- (001) Fe2CoPd2 surface in I4/mmm, slab: large: r2SCAN meta-GGA adsorption energy of O by r2SCAN 1.29 eV
- K2Se3S22 in C2: HSE06 hybrid DFT computed band gap 2.37 eV